Simulation summary

Task: estimate the rSCAN result for TiNbCN (space group P3m1).
Answer: calculated band gap E_g 0.0 eV

Task: estimate the HSE06@PBE result for ordered ZnS0.5Se0.5 (space group P3m1) (-1.5% uniaxial strain along [0001]).
Answer: calculated band gap E_g 2.7 eV